Calculated properties

Crystal & Space group & Functional & Result \\
\hline
NiPtAu2 & R3m & DFT (r2SCAN) & main component V$_{zz}$ of the EFG tensor at Pt 9.08 ×10²¹ V/m²; EFG asymmetry parameter η at the Pt site 0.00 \\
Sc8IrPd2 & C2/m & DFT (r2SCAN) & main component V$_{zz}$ of the EFG tensor at Ir -14.7 ×10²¹ V/m²; EFG asymmetry parameter η at the Ir site 0.59; Ir quadrupolar coupling magnitude 290 MHz; highest Ir NQR frequency 153 MHz \\
NiPtTe$_2$ & #160 & r2SCAN+rVV10 & main component V$_{zz}$ of the EFG tensor at Pt 7.16 ×10²¹ V/m²; EFG asymmetry parameter η at the Pt site 0.00 \\
Ca3PtIn3Sn2 & P-62m & DFT (r2SCAN) & main component V$_{zz}$ of the EFG tensor at Pt 5.17 ×10²¹ V/m²; EFG asymmetry parameter η at the Pt site 0.00 \\
As$_2$AuNi & #164 & DFT (r2SCAN) & main component V$_{zz}$ of the EFG tensor at Au -16.9 ×10²¹ V/m²; EFG asymmetry parameter η at the Au site 0.00 \\
Ba4IrSn & C2/c & DFT (r2SCAN) & main component V$_{zz}$ of the EFG tensor at Ir -19.9 ×10²¹ V/m²; EFG asymmetry parameter η at the Ir site 0.08; Ir quadrupolar coupling magnitude 392 MHz; highest Ir NQR frequency 196 MHz \\
Al$_9$Au$_4$Y$_{11}$ & #65 & DFT (r2SCAN) & main component V$_{zz}$ of the EFG tensor at Au 23.4 ×10²¹ V/m²; EFG asymmetry parameter η at the Au site 0.40; Au quadrupolar coupling magnitude 309 MHz; highest Au NQR frequency 159 MHz \\
Al$_2$HgSTe$_3$ & #1 & r2SCAN+rVV10 & main component V$_{zz}$ of the EFG tensor at Hg 16.1 ×10²¹ V/m²; EFG asymmetry parameter η at the Hg site 0.45; Hg quadrupolar coupling magnitude 150 MHz; highest Hg NQR frequency 77.6 MHz \\
BaCa$_3$Rh & #51 & DFT (r2SCAN) & main component V$_{zz}$ of the EFG tensor at Ba -2.23 ×10²¹ V/m²; EFG asymmetry parameter η at the Ba site 0.32; Ba quadrupolar coupling magnitude 12.7 MHz; highest Ba NQR frequency 6.46 MHz; main component V$_{zz}$ of the EFG tensor at Rh -7.76 ×10²¹ V/m²; EFG asymmetry parameter η at the Rh site 0.42 \\
BaInIrO$_6$ & #149 & DFT (r2SCAN) & main component V$_{zz}$ of the EFG tensor at Ir 13.8 ×10²¹ V/m²; EFG asymmetry parameter η at the Ir site 0.83; Ir quadrupolar coupling magnitude 272 MHz; highest Ir NQR frequency 151 MHz \\
Pd3PtCu & P21/m & DFT (r2SCAN) & main component V$_{zz}$ of the EFG tensor at Pt 2.68 ×10²¹ V/m²; EFG asymmetry parameter η at the Pt site 0.70 \\
BPt$_2$Rh & #59 & DFT (r2SCAN) & main component V$_{zz}$ of the EFG tensor at Pt 8.40 ×10²¹ V/m²; EFG asymmetry parameter η at the Pt site 0.12 \\
Cl$_6$LiNaOs & #163 & DFT (r2SCAN) & main component V$_{zz}$ of the EFG tensor at Os 38.2 ×10²¹ V/m²; EFG asymmetry parameter η at the Os site 0.07; Os quadrupolar coupling magnitude 795 MHz; highest Os NQR frequency 398 MHz \\
AuSbSe & #31 & r2SCAN+rVV10 & main component V$_{zz}$ of the EFG tensor at Au 16.4 ×10²¹ V/m²; EFG asymmetry parameter η at the Au site 0.07; Au quadrupolar coupling magnitude 216 MHz; highest Au NQR frequency 108 MHz \\
Al$_3$Au$_2$Ba$_3$ & #63 & DFT (r2SCAN) & main component V$_{zz}$ of the EFG tensor at Au 25.0 ×10²¹ V/m²; EFG asymmetry parameter η at the Au site 0.54; Au quadrupolar coupling magnitude 331 MHz; highest Au NQR frequency 173 MHz \\
Ga$_3$OsSc$_4$ & #123 & DFT (r2SCAN) & main component V$_{zz}$ of the EFG tensor at Os 10.5 ×10²¹ V/m²; EFG asymmetry parameter η at the Os site 0.00; Os quadrupolar coupling magnitude 219 MHz; highest Os NQR frequency 109 MHz \\
F$_8$H$_2$IrNa$_2$ & #12 & DFT (r2SCAN) & main component V$_{zz}$ of the EFG tensor at Ir -35.8 ×10²¹ V/m²; EFG asymmetry parameter η at the Ir site 0.00 \\
In$_2$IrY$_5$ & #62 & DFT (r2SCAN) & main component V$_{zz}$ of the EFG tensor at Ir -17.0 ×10²¹ V/m²; EFG asymmetry parameter η at the Ir site 0.33; Ir quadrupolar coupling magnitude 336 MHz; highest Ir NQR frequency 171 MHz \\
AuMg$_2$SnSr & #107 & DFT (r2SCAN) & main component V$_{zz}$ of the EFG tensor at Au -13.6 ×10²¹ V/m²; EFG asymmetry parameter η at the Au site 0.00; Au quadrupolar coupling magnitude 180 MHz; highest Au NQR frequency 90.1 MHz \\
AuBi$_2$K$_2$Rb$_3$ & #166 & r2SCAN+rVV10 & main component V$_{zz}$ of the EFG tensor at Au -45.1 ×10²¹ V/m²; EFG asymmetry parameter η at the Au site 0.00 \\
Au$_2$MnZn$_2$ & #12 & DFT (r2SCAN) & main component V$_{zz}$ of the EFG tensor at Au 7.07 ×10²¹ V/m²; EFG asymmetry parameter η at the Au site 0.74 \\
YPtGe & P-6m2 & DFT (r2SCAN) & main component V$_{zz}$ of the EFG tensor at Pt 44.3 ×10²¹ V/m²; EFG asymmetry parameter η at the Pt site 0.00 \\
CuGe$_4$Pt$_2$ & #166 & DFT (r2SCAN) & main component V$_{zz}$ of the EFG tensor at Pt -2.74 ×10²¹ V/m²; EFG asymmetry parameter η at the Pt site 0.00 \\
Ag$_4$Au$_4$Mg & #139 & DFT (r2SCAN) & main component V$_{zz}$ of the EFG tensor at Au 4.24 ×10²¹ V/m²; EFG asymmetry parameter η at the Au site 0.54; Au quadrupolar coupling magnitude 56.1 MHz; highest Au NQR frequency 29.4 MHz \\
AuCs$_2$Cu$_2$I$_6$ & #12 & r2SCAN+rVV10 & main component V$_{zz}$ of the EFG tensor at Au 32.5 ×10²¹ V/m²; EFG asymmetry parameter η at the Au site 0.00; Au quadrupolar coupling magnitude 430 MHz; highest Au NQR frequency 215 MHz \\
AuRb$_2$Sb & #63 & r2SCAN+rVV10 & main component V$_{zz}$ of the EFG tensor at Au -49.7 ×10²¹ V/m²; EFG asymmetry parameter η at the Au site 0.07 \\
PtAgBi6 & R-3 & r2SCAN+rVV10 & main component V$_{zz}$ of the EFG tensor at Pt 1.78 ×10²¹ V/m²; EFG asymmetry parameter η at the Pt site 0.00 \\
Cs$_2$HgI$_4$Sn & #12 & r2SCAN+rVV10 & main component V$_{zz}$ of the EFG tensor at Hg 9.84 ×10²¹ V/m²; EFG asymmetry parameter η at the Hg site 0.89 \\
Ag3Au2Zn2 & Immm & DFT (r2SCAN) & main component V$_{zz}$ of the EFG tensor at Au -7.79 ×10²¹ V/m²; EFG asymmetry parameter η at the Au site 0.86; Au quadrupolar coupling magnitude 103 MHz; highest Au NQR frequency 57.4 MHz \\
Al$_2$Ca$_3$Pt$_6$ & #229 & DFT (r2SCAN) & main component V$_{zz}$ of the EFG tensor at Al 4.53 ×10²¹ V/m²; EFG asymmetry parameter η at the Al site 0.00; Al quadrupolar coupling magnitude 16.1 MHz; highest Al NQR frequency 4.82 MHz \\
AsF$_7$Hg & #14 & r2SCAN+rVV10 & main component V$_{zz}$ of the EFG tensor at Hg -32.7 ×10²¹ V/m²; EFG asymmetry parameter η at the Hg site 0.15; Hg quadrupolar coupling magnitude 306 MHz; highest Hg NQR frequency 153 MHz \\
AgLa$_4$Pd & #124 & DFT (r2SCAN) & main component V$_{zz}$ of the EFG tensor at La -10.8 ×10²¹ V/m²; EFG asymmetry parameter η at the La site 0.74; La quadrupolar coupling magnitude 53.7 MHz; highest La NQR frequency 10.8 MHz; main component V$_{zz}$ of the EFG tensor at Pd -2.75 ×10²¹ V/m²; EFG asymmetry parameter η at the Pd site 0.00 \\